Simulation summary

The (1 0 0) surface plane of C11b PdTi2 (4.6 Å film) was studied in AM05, where its work function Φ equals 3.20 eV.
The (0 0 1) surface plane of PdCo [No. 12] (13.1 Å film) was studied in BLYP, where its work function Φ equals 4.38 eV.